formula	symmetry	case	theory	result
AlCuTi2	#156	-	r²SCAN+SOC	density of states within about 0.2 eV of the Fermi level 0.527 states/eV per atom; mean Fermi velocity 2.903 10⁵ m/s
Cu2LaSi2	#139	-	r2SCAN meta-GGA	density of states within about 0.2 eV of the Fermi level 0.272 states/eV per atom; Drude plasma energy (mean over directions) 4.966 eV; Drude plasma energy (in the basal plane) 4.960 eV; Drude plasma energy (along c) 4.978 eV; resistivity times mean free path, ρλ (mean over directions) 15.43 10⁻¹⁶ Ω m²; resistivity times mean free path, ρλ (in the basal plane) 16.25 10⁻¹⁶ Ω m²
C2NTaZr2	#164	-	optB88-vdW	density of states within about 0.2 eV of the Fermi level 0.279 states/eV per atom
GeNbTi	#156	-	GGA-PBE	density of states within about 0.2 eV of the Fermi level 0.787 states/eV per atom; mean Fermi velocity 2.878 10⁵ m/s
LaAlGe	P4/nmm	-	PW91	density of states within about 0.2 eV of the Fermi level 0.729 states/eV per atom
GaNb3	#223	using the Mo3Ga cell parameters	r²SCAN+SOC	density of states within about 0.2 eV of the Fermi level 1.101 states/eV per atom
hcp Y	#194	-	DFT-LDA	density of states within about 0.2 eV of the Fermi level 1.916 states/eV per atom; mean Fermi velocity 2.587 10⁵ m/s
Cu2LiSi	#225	-	r2SCAN meta-GGA	density of states within about 0.2 eV of the Fermi level 0.214 states/eV per atom; mean Fermi velocity 11.04 10⁵ m/s